Simulation summary

Calculations on a surface N atom (bonded to 3 Al, and to Al of the adsorbate; level with the adsorbate-free surface's top heavy atom) beside intact adsorbed AlMe3 on bare, unpassivated (101̄0) AlN (at a coverage of 1.08/nm²) with r2SCAN+rVV10 (remark: at best metastable, as a reacted form is lower) yield a shortest N–Al bond length of 1.86 Å, a longest N–Al bond length of 1.89 Å and a substrate–adsorbate bond distance d(N–Al) of 1.89 Å.